{"formula": "an In dangling bond (backed by two P and one O) near the interface of Al2O3 on In-terminated InP(001)", "case": "0.4 Å into the InP from interface 2, the lower cation-terminated (001) face of InP against Al2O3, total charge +1, reaction: In-H + H in a bond of the channel → bare In + H2", "xc": "hybrid DFT (HSE06)", "remark": "one path at one site in one model; the bonds that change differ from those named; not checked against measurements", "E_TS relative to isolated DB⁰ + H2(g) + h⁺ at the InP VBM [eV]": -0.02}